First-principles data

compound & symmetry & method & formation energy from the elements [eV atom⁻¹] \\
\hline
Sc₃Co₆In₂Ga & C2/m, No. 12 & PBEsol & -0.3 \\